With DFT (PBE), we obtain for LiBS2 (space group I-42d, No. 122) an average electron effective mass of 0.43 m_0.

Calculations on Pb2TiSnO6 (space group I4mm) (+1.6% biaxial strain in the (001) plane) with r2SCAN meta-GGA yield an average electron effective mass of 0.33 m_0.